DFT results

| Formula | Space group | Case | observed | Functional | Remark | Computed VBM–CBM gap [eV] |
|---|---|---|---|---|---|---|
| SrLaCuO4 | Cmmm | (001) in-plane biaxial strain of -1.6% | - | DFT-r2SCAN | - | 0.0 |
| ScCu2GaO4 | P-3m1 | -0.8% [0001] uniaxial strain | - | GW (G₀W₀@PBE) | - | 2.2 |
| TiCr3Al2C2 | P3m1 | +1.2% [11-20] uniaxial strain | - | DFT-PBEsol | - | 0.0 |
| Cs4HgCdTe2 | R-3m | (0001) in-plane biaxial strain of -2% | - | HSE06@PBE | - | 2.2 |
| Ba2NbSnO6 | P4/mmm | under 15 GPa | - | DFT-r2SCAN | - | 0.0 |
| rutile-type calcium dibromide | P42/mnm | - | - | HSE06@PBE | - | 5.8 |
| SnGeSi2O8 | Pmmm | - | - | PBE0@PBE | - | 4.4 |
| Rb2PtC2 | P-3m1 | - | - | DFT (LDA) | - | 1.1 |
| Ge7Si | P3m1 | - | - | WC | - | 0.0 |
| Cs2PbCdBr6 | Pmm2 | +1.2% [010] uniaxial strain | - | r2SCAN+rVV10 | - | 0.9 |
| Ge5SiN8 | I-4 | (100) in-plane biaxial strain of -1.5% | - | HSE06@PBE | - | 3.8 |
| GaAl4Sb5 | I-4 | - | Al0.8Ga0.2Sb (alloy, F-43m): band gap 1.49 eV (300 K, cast ingot, p-type 8.6e17 to 2.8e18 cm-3, optical) | DFT-PBE | - | 0.9 |
| In3GaSe3S | - | two-dimensional crystal, -1.2% in-plane biaxial strain | - | HSE06@PBE | - | 2.8 |
| TaNb2N3 | Cm | (001) in-plane biaxial strain of -1.6% | - | DFT-r2SCAN | - | 0.0 |
| PbSi5Ge6 | P3m1 | - | - | DFT (LDA) | - | 0.0 |
| GaB2As3 | Imm2 | - | - | HSE06@PBE | - | 1.2 |
| Ga6Al2NP7 | Pm | (100) in-plane biaxial strain of -1.6% | - | HSE06@PBE | - | 1.4 |
| Sc4InN5 | I4/m | (001) in-plane biaxial strain of +1% | - | DFT-HSE06 | - | 2.0 |
| GeSi2O6 | C222 | +1% uniaxial strain along [010] | - | LAK | - | 4.9 |
| SnSi4C5 | P3m1 | shear strain of +3.38% between the [1-100] and [11-20] directions | - | GW (G₀W₀@PBE) | - | 1.3 |
| HfNiSi | F-43m | at 8 GPa | - | DFT-HSE06 | - | 0.9 |
| strontium titanium oxide | P4mm | - | SrTiO3 (cubic perovskite, Pm-3m): band gap 3.1 eV | DFT-HSE06 | - | 3.4 |
| PrFe2GaPb | I4mm | - | - | DFT (LDA) | not the ground state; 4f levels left out | 0.0 |
| SnBi | Pm-3m | - | - | WC | - | 0.0 |